Computed values

* ZnTa$_{2}$Si [Pmmm]: DFT (PBE) (remark: doubtful) Fermi velocity averaged over the Fermi surface 5.653 10⁵ m/s
* ZnCu$_{2}$Ni [P4/mmm]: DFT-LDA (remark: doubtful) Fermi velocity averaged over the Fermi surface 6.535 10⁵ m/s
* ZrN [P63/mmc], -1.5% biaxial strain in the (0001) plane: DFT (PBE) (remark: doubtful) Fermi velocity averaged over the Fermi surface 4.689 10⁵ m/s
* Ga$_{2}$Y [P6/mmm]: DFT (PBEsol) (remark: doubtful) Fermi velocity averaged over the Fermi surface 6.424 10⁵ m/s
* WP [P63mc]: SCAN (remark: doubtful) Fermi velocity averaged over the Fermi surface 4.609 10⁵ m/s
* ordered In$_{0.75}$Ga$_{0.25}$ [Cmmm]: DFT (PBE) (remark: doubtful) Fermi velocity averaged over the Fermi surface 10.15 10⁵ m/s
* GdScTe2 [R-3m]: DFT (PBE) Fermi velocity averaged over the Fermi surface 3.041 10⁵ m/s, maximum atom-resolved spin moment 6.841 μ_B
* FeNi$_{3}$ [Fm$\bar{3}$m]: AM05 Fermi velocity averaged over the Fermi surface 2.541 10⁵ m/s, maximum atom-resolved spin moment 2.771 μ_B [measured: FeNi3 (phase not stated): ordered moment 2.91 μB (for Fe)]
* ordered Mg$_{0.5}$Cd$_{0.5}$Te [R$\bar{3}$m]: DFT (PBEsol) Fermi velocity averaged over the Fermi surface 4.143 10⁵ m/s
* AlYAs$_{2}$ [P4/mmm]: WC Fermi velocity averaged over the Fermi surface 5.896 10⁵ m/s
* delta-titanium hydride [Fm$\bar{3}$m]: DFT-LDA Fermi velocity averaged over the Fermi surface 1.974 10⁵ m/s
* nickel selenide [P4$_{2}$/mmc]: DFT (PBEsol) Fermi velocity averaged over the Fermi surface 2.039 10⁵ m/s
* sulfur [Pm$\bar{3}$m]: revPBE+D3(BJ) (remark: doubtful) Fermi velocity averaged over the Fermi surface 15.05 10⁵ m/s, shear modulus (VRH average) 18.46 GPa, Hill Young's modulus E$_{H}$ 52.08 GPa, elastic modulus C$_{11}$ 153.7 GPa, elastic modulus C$_{12}$ 68.46 GPa, Hill-averaged Poisson ratio 0.410 [measured: S (Fddd): Young's modulus 19.5 GPa; S (amorphous, glassy): Poisson's ratio 0.379 (273 K); S (orthorhombic, Fddd): shear modulus 5.3 GPa (single crystal, 298 K, isotropic average)]
* B2 MnV: WC Fermi velocity averaged over the Fermi surface 5.618 10⁵ m/s
* BiSi$_{3}$ [Im$\bar{3}$m], +1% biaxial strain in the (001) plane: WC (remark: doubtful) Fermi velocity averaged over the Fermi surface 8.901 10⁵ m/s
* PbTh [R$\bar{3}$m]: DFT (PBEsol) Fermi velocity averaged over the Fermi surface 4.817 10⁵ m/s, shear modulus (VRH average) 33.04 GPa, Hill Young's modulus E$_{H}$ 85.53 GPa, relative energy E$_{rel}$ (reference: I41/amd structure) 44.12 meV/atom, Hill-averaged Poisson ratio 0.294, longitudinal acoustic velocity (polycrystalline average) 3.007 km s⁻¹